Simulation summary

formula	symmetry	system	functional	remark	result
α-cristobalite SiO2(101) with 4.9 single silanols per nm²	-	band of the O-H stretch of hydrogen-bonded OH bonded to Si (the 2nd highest in wavenumber of 4 such; one mode per cell) at the reacting site before the step Si-O-H* + HfCl4 → Si-O-HfCl3* + HCl (earlier: SiCl4 binds at O-H and loses Cl as HCl, then H2O replaces the grafted group's Cl with OH, releasing HCl (three times)), 1.6 nm² cell	rev-vdW-DF2	-	mean length of the stretching bonds 0.987 Å
hydroxylated m-HfO2(001) slab with 7.6 bridge-bonded OH per nm² of surface	-	surface Hf atom (bonded to 6 O, and to F of the adsorbate; 1.0 Å below the adsorbate-free surface's top heavy atom; Hf-O 2.06 to 2.27 Å, Hf-adsorbate F 1.99 Å; one of 2 alike) beside reacted NF3 (split into NO (with O from the slab, on O) and 3 × F (on Hf)), adsorbed at a surface density of 0.95 × 10¹⁴ per cm²	PBEsol ΔSCF on r2SCAN+rVV10 geometries	its lab check passed, but had no case like this; its calibration, in a metal, may not carry over; other products may be lower; less sure for a transition metal in a compound	core-level Hf 4f7/2 binding energy (from the vacuum level of the adsorbate-free surface, calibrated to one measured line) 21.47 eV
wurtzite ZnO with Mn on 16.7% of the cation sites	-	stress-free, one quasi-random Zn40Mn8O48 cell, lowest unconstrained path found for polarization reversal in 48 formula units	HSE06 on r2SCAN+rVV10 geometries	a structure has almost no gap, so the k-mesh may be too coarse; an electronic state is unsure	calculated band gap (at the transition state) 1.31 eV
HfSiO4	I41/amd	Mn on Hf's site, charge -2, spin 5/2, about D2d symmetry, nucleus: O with 1 Si at 1.60 Å, 1 Hf at 2.03 Å and 1 Mn at 2.42 Å, 2.42 Å from the atom with the most spin, mean of 4 alike	HSE06 hybrid DFT	-	net p spin on the atom (in its PAW sphere) 0.014 electrons
a 5-atom Mg cluster on bare TiC(100)	-	lowest flat-lying form	r2SCAN+rVV10	-	shortest Mg-Mg distance within the cluster 2.86 Å; shortest distance to a surface C atom 2.16 Å; net Hirshfeld spin moment on the cluster 0.5 μB; adhesion energy against the free cluster frozen in this shape (positive if bound) 7.24 eV
isolated Pt atom adsorbed on the basal plane of single-layer 1T-ZrS2	-	-	transition-state theory on rev-vdW-DF2 with r2SCAN+rVV10's prefactor	the same calculation in r2SCAN+rVV10 missed its lab check on barriers	rate per path of hopping in the easiest direction (25 °C) 68 s⁻¹; rate per path of hopping in the easiest direction (100 °C) 8900 s⁻¹; rate per path of hopping in the easiest direction (250 °C) 2.3e+06 s⁻¹; rate per path of hopping in the easiest direction (400 °C) 5e+07 s⁻¹
C-type O3Y2	-	defect pair of a substitutional calcium impurity at the yttrium site and a substitutional nitrogen impurity at the oxygen site, q = +1, S = 1/2, 6-fold coordinated Y site with a mean O–Y distance of 2.28 Å, approximate C1 symmetry	r2SCAN on HSE06 geometries	-	net spin on all the Ca atoms 0.01 electrons; net spin on all the N atoms 0.70 electrons; net spin on all the O atoms 0.26 electrons; net spin on all the Y atoms 0.02 electrons
monoclinic (P21/c) Hf0.5Zr0.5O2 with Li on 6.25% of the cation sites and compensating vacancies on 4.69% of the O sites	-	stress-free, one quasi-random Hf15Zr15Li2O61 cell	GGA-PBEsol	not checked against measurements	shortest edge of the pseudocubic cell 5.123 Å; middle edge of the pseudocubic cell 5.158 Å; longest edge of the pseudocubic cell 5.290 Å
amorphous In-Ga-Zn-O (In:Ga:Zn = 3:2:1)	-	O atom (neighbours Ga at 1.91 Å (which has 4 O), In at 2.15 Å (4 O), In at 2.15 Å (6 O), Zn at 2.18 Å (5 O); 3.19 Å from the defect) at an O vacancy with one H 3.1 Å away (charge 0; as H on metal; the missing O was bonded to 2 In and 2 Ga; the metals nearest to the vacant site are Zn at 2.2 Å, In at 2.2 Å, In at 2.3 Å, In at 2.5 Å and Ga at 3.6 Å)	LAK on r2SCAN geometries	a learned potential made the glass; it may ionize in a larger cell; this form is never the stable one in HSE06	net s spin on the atom (in its PAW sphere) 0.007 electrons; net p spin on the atom (in its PAW sphere) 0.038 electrons
first transition state in the aqueous cleavage of the Si-H bond of Si(SiH3)2(OH)-H (a cluster model of silicon) by NH2O⁻	-	3 further explicit waters, etchant at 1 mol/L, associative path; at this point: Si-O forms and H transfer	ωB97M-V/SMD//B3LYP-D4	-	Si-H Wiberg bond order (bond to the leaving group) 0.83; intrinsic atomic orbital charge on the central Si 0.72 e; intrinsic atomic orbital charge on the leaving H -0.23 e; Si-O Wiberg bond order (forming bond) 0.19
amorphous In-Ga-Zn oxide (In:Ga:Zn = 2:1:3)	-	O atom (bonded to 1 In and 3 Zn; 2.60 Å from the defect) at interstitial H (charge -1; as H on metal; nearest metals Zn at 1.7 Å, In at 1.8 Å, Zn at 2.7 Å, Zn at 2.8 Å and Zn at 3.0 Å)	HSE06 on r2SCAN geometries	such values missed their lab check; a learned potential made the glass; usually not the lowest form at this charge; includes a lasting rearrangement of the glass	quadrupole coupling C_Q of ¹⁷O -2.06 MHz
protonolysis reaction Zr(OH)2Cl2(g) + H2O(g) → Zr(OH)3Cl(g) + HCl(g)	-	-	ωB97M-V//ωB97X-D3(BJ)	this method missed its lab check on activation energies; the saddle lies below the separated products	activation enthalpy at 298 K (from separated reactants, singlet path) 17.8 kJ/mol
4H-CSi	-	defect pair of a substitutional chlorine impurity at the carbon site and a substitutional titanium impurity at the silicon site, 4H polytype, charge 0, spin 1/2, on the quasi-cubic site of C and the quasi-cubic site of Si, about Cs symmetry, nucleus: C with 4 Si at 1.87 to 1.89 Å, 4.05 Å from the atom with the most spin, mean of 2 alike	DD-PBE0 on HSE06 geometries	the ground state is unsure	isotropic ¹³C hyperfine coupling a 14.1 MHz; axial ¹³C hyperfine coupling b (A∥ = a + 2b) 1.00 MHz; net spin on the atom (in its Voronoi cell) 0.010 electrons
AlN(10-10), with one OH on each top Al and one H on each top N	-	etch step *Al + *NH + HF(g) + HF(g) → *Al-F + *NH-H + HF(g) (HF splitting its H-F bond over Al and NH, with a second HF as the proton's relay), 0.93 nm² cell	r2SCAN+rVV10	other bonds change too; the saddle covers only a later part of the step; the surface is metastable, as it has a lower form	change in the cell's outward dipole (at the transition state, from the surface before the step) 0.03 e Å
a single W adatom on Hf(0001)	-	-	RPBE	the same calculation in r2SCAN+rVV10 missed its lab check on barriers; the program warned about an electronic state; functionals disagree on its spin; the slab's magnetism may be an artefact	hopping diffusion barrier in the easiest direction 0.126 eV; barrier for exchange with a surface atom 1.088 eV
uptake of one C2H5NO2 by [As(C2H4NO2)(OH)5]⁻ in water, releasing 2 H2O and forming [AsO(C2H4NO2)2(OH)2]⁻	-	ligand, in any protonation state: glycinate	LC-ωPBE-D3(BJ)/SMD//B3LYP-D4 with no outer waters	not checked against measurements, and ωB97M-V/SMD's mean absolute error on binding constants is 9.3 log units	log10 of the equilibrium constant at 25 °C -1.4
oxygen vacancy in amorphous In–Sn–Zn–O (In:Sn:Zn = 3:1:2)	-	mean value over the sites	HISS + transition-state theory with r2SCAN prefactors	a learned potential made the glass; not checked against measurements	log10 of the lowest-barrier hop's rate per second (charge +2, the vacancy moves, at 100 °C) 3.4
clean Si(001)-2×1, strained by −1.5% in its plane	-	neutral As atom on Si's site, slab area 2.29 nm² per cell	HSE06-D3(BJ)//r2SCAN+rVV10	a carrier lies partly on the slab's underside; its k-points omit Γ, so the gap may be too wide	calculated gap of the thin slab with its surface states (with As in the top atomic layer) 1.04 eV; highest occupied level of the slab (with As in the top atomic layer, relative to vacuum) -5.47 eV; lowest unoccupied level of the slab (with As in the top atomic layer, relative to vacuum) -4.44 eV; calculated gap of the thin slab with its surface states (with As in the second atomic layer) 0.65 eV; highest occupied level of the slab (with As in the second atomic layer, relative to vacuum) -5.13 eV; lowest unoccupied level of the slab (with As in the second atomic layer, relative to vacuum) -4.48 eV
alpha-Al2O3	R-3c, no. 167	substitutional vanadium impurity at the aluminum site, M_tot = 2 μ_B at q = 0, M_tot = 3 μ_B at q = -1	DD-r2SCAN	such values missed their lab check	emission width at 0 K (electron capture at charge 0) 0.79 eV; emission width at 0 K (hole capture at charge -1) 0.78 eV
[Fe(C4H5NO4)(H2O)3]⁺(aq)	-	distorted octahedral, sextet, ligand bound by 1 amine N and 2 carboxyl O; ligand, in any protonation state: iminodiacetate	ωB97M-V/SMD//B3LYP-D4 with no outer waters	-	intrinsic atomic orbital charge on Fe 1.90 e; intrinsic atomic orbital charge on the iminodiacetate ligand -1.29 e; mean intrinsic atomic orbital charge per water ligand 0.13 e; intrinsic atomic orbital charge on the most positive H 0.451 e; spin population on Fe 4.30
gaseous BCl2(StBu)	-	name: (tert-butanethiolato)dichloroborane	binary-encounter-Bethe (BEB) theory on G0W0 levels//ωB97X-D3(BJ)	not checked against measurements	electron-impact ionization rate coefficient (Maxwellian electrons, kT = 2 eV) 4.7e-16 m³/s; electron-impact ionization rate coefficient (Maxwellian electrons, kT = 3 eV) 4.3e-15 m³/s; electron-impact ionization rate coefficient (Maxwellian electrons, kT = 5 eV) 3e-14 m³/s; electron-impact ionization rate coefficient (Maxwellian electrons, kT = 10 eV) 1.6e-13 m³/s
aqueous [TiOCl3(H2O)2]⁻/[TiCl3(OH)2(H2O)]²⁻ couple	-	-	r2SCAN-D4/SMD//B3LYP-D4 with no outer waters and a literature proton hydration energy	the same calculation in ωB97M-V/SMD missed its lab check; the method's mean absolute error on like measurements is 0.26 V	standard reduction potential vs SHE -1.18 V
amorphous In-Ga-Zn-O (In:Ga:Zn = 2:3:1)	-	In atom (bonded to 5 O at 2.10 to 2.16 Å), quenched sample no. 6, free of defects	HSE06 on r2SCAN geometries	such values missed their lab check, which had only other elements; a learned potential made the glass	quadrupole coupling C_Q of ¹¹⁵In 122 MHz
Cl-decorated (20-21)[1-210] symmetric tilt grain boundary in hcp Ru	-	occupying Ru lattice sites, 1.39 solutes per nm²	r2SCAN + Landauer transport	this method missed its lab check on pure metals' clean boundaries; may not be converged	specific resistance added to the clean boundary's 0.076 fΩ m²; specific resistance 0.542 fΩ m²; mean electron reflection probability 44.9 %; Landauer conductance per area 0.8280 ×10¹⁵ S/m²
bond scission SiH2I2* → SiH2I* + I* on the δ-Ni2Si(100) slab (b < a < c) terminated in Ni and precovered with 22.9 Ni per nm²	-	cell cross-section 1.05 nm^2	harmonic transition-state theory on r2SCAN+rVV10//rev-vdW-DF2	the same calculation in rev-vdW-DF2 missed its lab check on clean surfaces' barriers; may include the slab's own magnetism; an adsorbed state may be short-lived; the saddle is mainly another motion than the bond's breaking; further bonds break past the saddle	log10 of the backward rate constant in s⁻¹ (300 °C, per site at unit coverages) -11.8
amorphous In-Ga-Zn oxide (In:Ga:Zn = 10:1:1)	-	Zn atom (bonded to 5 O; to 4 O without the defect; 3.37 Å from the defect) at interstitial H (charge -1; as a hydroxyl; nearest metals Ga at 2.5 Å, In at 2.7 Å, In at 2.9 Å, In at 2.9 Å and In at 2.9 Å)	r2SCAN meta-GGA	such values missed their lab check; a learned potential made the glass; metals trap two of the electrons, and in HSE06 such forms are almost never as stable as charge +1	quadrupole coupling C_Q of ⁶⁷Zn -14.8 MHz; field-gradient asymmetry η 0.28
Si(100)-(2×1):H with one H bonded to each Si of every dimer	-	band of the bend of CH bonded to two C (mixed with the C-C stretch of CH bonded to two C; the highest in wavenumber of 9 such; one mode per cell) at the reacting site after the step Si-H* + SiPh(OMe)3 → Si-SiPh(OMe)2* + MeOH, supercell cross-section 1.2 nm²	r2SCAN+rVV10	the product may have lower forms	harmonic wavenumber 1511 cm-1; harmonic wavenumber with D in place of H 1375 cm-1
clean anatase TiO2 (001) slab	-	etch step CH2F2(g) → CH2 (on 2 O) + 2 F (each on 1 Ti), with the surface's Ti-O and Ti-O parted (CH2F2 breaking its C-F bond), 1.28 nm^2 surface supercell	r2SCAN+rVV10	not checked against measurements; the surface is metastable, as it has a lower form	activation barrier (from the adsorbed state) 0.70 eV; transition-state energy (relative to the separated reactants) -0.02 eV; reverse barrier 4.42 eV; overall barrier (largest rise from any state to a later one) 0.70 eV
amorphous InGaZnO4 quenched at 270 K/ps	-	In atom (neighbours O at 2.07, 2.12, 2.17, 2.18 and 2.20 Å; nearest metal In at 3.29 Å; 6.44 Å from the defect) at an O vacancy holding one H (charge 0; as H on metal; the missing O was bonded to 2 In and 1 Zn; nearest metals In at 2.0 Å, Zn at 2.1 Å, In at 2.6 Å, Ga at 3.2 Å and Ga at 3.3 Å)	HSE06 on r2SCAN geometries	a learned potential made the glass; it may ionize in a larger cell; this form is never the stable one in HSE06	net s spin on the atom (in its PAW sphere) 0.009 electrons; net p spin on the atom (in its PAW sphere) 0.003 electrons; net d spin on the atom (in its PAW sphere) 0.000 electrons
Al2O3 on In3GaZn2O8 (both amorphous)	-	O atom (bonded to 1 H at 0.99 Å and 2 Al at 1.79 to 1.86 Å; bonded to the added H; 0.4 Å into the amorphous In3GaZn2O8 from the interface) at C on O's site with added H (charge +7; 0.6 Å into the amorphous In3GaZn2O8 from the interface) in a stack	r2SCAN ΔSCF on HSE06 geometries	atoms' shifts narrowly missed their lab check; one small model of the interface; includes a wider rearrangement of the stack; an unsure alignment; atoms move off their sites	core-level O 1s binding-energy shift (relative to the mean line inside the amorphous In3GaZn2O8 without the defect) 3.06 eV
diffusion of the interstitial C along the coincidence interface of NiAl(110) with N-terminated wurtzite AlN(000-1)	-	matched at 8:11 surface cells, rotated by 12.4°, AlN strained by 3.7% and -2.7%	RPBE	the same calculation in r2SCAN missed its lab check; an idealized interface; some host atoms leave their sites in the lowest form	migration barrier (along [001]) 1.56 eV; migration barrier (along [1-10]) 1.14 eV; migration barrier in the easiest direction minus the bulk's 0.73 eV; migration barrier in the easiest direction minus the bulk's, plus the segregation energy -0.90 eV
H3O⁺-assisted hydrolysis of Sn(OH)–OSnOH (a cluster mimicking SnO) at the Sn–O bond in water	-	extra explicit H2O: 3, etchant: 1 mol/L, reaction type: hydrolysis	ωB97M-V/SMD//B3LYP-D4	this method missed its lab check; no saddle was found, so a constrained structure stands in for it; includes the metal's uptake of water; the metal may hold too few waters; forms with a further bridge, which can be much lower, were left out	electronic energy of the transition state relative to the separated reactants (Sn-O forms and Sn-O breaks) -137.6 kJ/mol